Task: estimate the HSE06 result for a SrCuInSe3(010) slab [No. 11] (4.0 Å thin film).
Answer: average nearest-neighbor distance 2.591 Å, distance between the top and bottom atomic planes of the slab 3.248 Å and closest atom–atom distance 2.426 Å

Q: What does r²SCAN give for a C54 RuAl2(100) slab (10.6 Å thin film)?
A: The average nearest-neighbor distance is 2.499 Å, the distance between the top and bottom atomic planes of the slab is 9.477 Å and the closest atom–atom distance is 2.427 Å.

Task: estimate the r²SCAN+D3(BJ) result for a two-dimensional (2D) nanosheet of ScOBr (scandium oxide bromide) [No. 59] (layer count 2).
Answer: average nearest-neighbor distance 2.266 Å

Q: What does PBEsol give for a (11-20)-cut slab of PdAuCuSn2 (thickness ≈ 9 Å, indices referred to the ordered cell, Sb substituted for the outermost Sn)?
A: The average nearest-neighbor distance is 2.645 Å, the thickness d from the bottommost to the topmost atom is 7.087 Å and the shortest interatomic distance between a substituted site and the remainder of the film is 2.577 Å.

Q: What does r²SCAN+D3(BJ) give for a sheet of IrSnS4 [C2/m] (1 layer)?
A: The average nearest-neighbor distance is 2.391 Å, the thickness d from the bottommost to the topmost atom is 2.768 Å, the lattice constant a is 3.567 Å and the unit cell dimension b is 6.265 Å.

Task: estimate the r²SCAN result for a MgRuGa(110) slab [No. 107] (6.7 Å thin film).
Answer: average nearest-neighbor distance 2.572 Å, distance between the top and bottom atomic planes of the slab 4.665 Å and closest atom–atom distance 2.435 Å

Q: What does r²SCAN give for a NbWMo(110) slab [No. 107] (11.2 Å thin film)?
A: The average nearest-neighbor distance is 2.689 Å, the distance between the top and bottom atomic planes of the slab is 9.095 Å and the closest atom–atom distance is 2.615 Å.

Q: What does r²SCAN give for the (001) surface of Hf2Sb [I4/mmm] (14.2 Å film)?
A: The average nearest-neighbor distance is 3.002 Å, the distance between the top and bottom atomic planes of the slab is 12.44 Å and the closest atom–atom distance is 2.981 Å.

Q: What does r²SCAN give for a Zr3MoAl2N2(11-20) slab [No. 156] (4.8 Å thin film)?
A: The average nearest-neighbor distance is 2.264 Å, the distance between the top and bottom atomic planes of the slab is 3.306 Å and the closest atom–atom distance is 2.018 Å.

Q: What does r²SCAN give for the (110) facet of Cs2RuCl6 (caesium hexachlororuthenate(IV)) [No. 225] (14.3 Å thin film)?
A: The average nearest-neighbor distance is 2.616 Å, the distance between the top and bottom atomic planes of the slab is 14.15 Å and the closest atom–atom distance is 2.313 Å.

Task: estimate the PBEsol result for the (100) surface of USiSe [I4/mmm] (3.9 Å film).
Answer: average nearest-neighbor distance 2.670 Å, distance between the top and bottom atomic planes of the slab 4.098 Å and closest atom–atom distance 2.459 Å

Q: What does r²SCAN give for an Au4Cu4In(100) slab [No. 87] (16.1 Å thin film)?
A: The average nearest-neighbor distance is 2.573 Å, the distance between the top and bottom atomic planes of the slab is 14.82 Å and the closest atom–atom distance is 2.488 Å.

Q: What does PBEsol give for the (001) facet of EuI2 (europous iodide) [No. 14] (7.7 Å thin film)?
A: The average nearest-neighbor distance is 3.075 Å, the distance between the top and bottom atomic planes of the slab is 7.219 Å and the closest atom–atom distance is 3.007 Å.

Q: What does HSE06 give for a HgZn4SeTe4(11-20) slab [No. 160] (4.3 Å thin film)?
A: The average nearest-neighbor distance is 2.544 Å, the distance between the top and bottom atomic planes of the slab is 3.014 Å and the closest atom–atom distance is 2.391 Å.

Q: What does r²SCAN give for a Sn3Te(110) slab [No. 123] (6.1 Å thin film)?
A: The average nearest-neighbor distance is 2.956 Å, the distance between the top and bottom atomic planes of the slab is 3.882 Å and the closest atom–atom distance is 2.913 Å.

Task: estimate the r²SCAN result for a Sc4RuPd3(110) slab [No. 123] (6.8 Å thin film).
Answer: average nearest-neighbor distance 2.729 Å, distance between the top and bottom atomic planes of the slab 4.630 Å and closest atom–atom distance 2.622 Å

Q: What does HSE06 give for the (11-20) facet of KBrF6 (potassium hexafluorobromate(V)) [No. 166] (7.7 Å thin film)?
A: The average nearest-neighbor distance is 1.952 Å, the distance between the top and bottom atomic planes of the slab is 6.790 Å and the closest atom–atom distance is 1.780 Å.

Task: estimate the r²SCAN result for a Co6Pd(100) slab [No. 139] (5.1 Å thin film) (remark: doubtful: the cells may differ in a second way, such as a distortion that only some of them made, so their differences needn't come from the stated change).
Answer: average nearest-neighbor distance 2.348 Å, distance between the top and bottom atomic planes of the slab 5.050 Å and closest atom–atom distance 2.279 Å

Q: What does r²SCAN give for the (10-11) surface of Y4Rh2Au [R-3m] (8.2 Å film)?
A: The average nearest-neighbor distance is 2.768 Å, the distance between the top and bottom atomic planes of the slab is 6.678 Å and the closest atom–atom distance is 2.517 Å.

Q: What does HSE06 give for a K2CdSnS4(100) slab [No. 5] (10.6 Å thin film)?
A: The average nearest-neighbor distance is 2.605 Å, the distance between the top and bottom atomic planes of the slab is 9.701 Å and the closest atom–atom distance is 2.318 Å.

Q: What does r²SCAN give for a Hf2AlC MAX phase(11-20) slab (8.1 Å thin film)?
A: The average nearest-neighbor distance is 2.313 Å, the distance between the top and bottom atomic planes of the slab is 6.460 Å and the closest atom–atom distance is 2.130 Å.

Q: What does r²SCAN give for the (010) surface of TaV5C6 [C2/m] (4.4 Å film)?
A: The average nearest-neighbor distance is 2.040 Å, the distance between the top and bottom atomic planes of the slab is 3.074 Å and the closest atom–atom distance is 1.973 Å.

Q: What does r²SCAN give for a Ti3MoRu2(110) slab [No. 123] (8.7 Å thin film)?
A: The average nearest-neighbor distance is 2.601 Å, the distance between the top and bottom atomic planes of the slab is 6.693 Å and the closest atom–atom distance is 2.540 Å.

Q: What does r²SCAN give for a Hg2ZnSTe2(100) slab [No. 119] (6.5 Å thin film)?
A: The average nearest-neighbor distance is 2.587 Å, the distance between the top and bottom atomic planes of the slab is 5.046 Å and the closest atom–atom distance is 2.521 Å.